DFT results

DFT-LDA run on SrCaPd6Ga [No. 8] finished: density of states within about 0.4 eV of the Fermi level = 0.406 states/eV per atom